Calculated properties

Task: estimate the DFT-r2SCAN result for CuTa₂O₆ [Imm2, No. 44].
Answer: magnetic moment 0.11 μB per atom